Simulation summary

- BaTaO$_{3}$ [Pm$\bar{3}$m], with the lattice vectors of BaPaO$_{3}$: PBEsol average DOS within approximately ±0.2 eV of the Fermi level 0.336 states/eV per atom
- ordered In$_{0.5}$Ga$_{0.5}$AlO$_{3}$ [Cm], -3% [100] uniaxial strain, lateral dimensions fixed: MACE-MPA-0 (machine-learned potential) E$_{strained}$ − E$_{unstrained}$ 6.906 meV/atom, applied uniaxial stress (σ > 0 for tension) -6.678 GPa
- ordered W$_{0.25}$Mo$_{0.75}$S$_{1.5}$Se$_{0.5}$ [Cm]: PBE (remark: doubtful) conduction-band effective mass 0.59 m₀
- HfTi$_{5}$N$_{6}$ [C2/m], uniaxial strain ε = +0.8% along [100]: PBEsol V/N 9.8 A^3/atom